With HSEsol, we obtain for the (112̄0) facet of ZnHg₂CdS₄ [#156] (8.1 Å film) an ionization energy of 6.44 eV.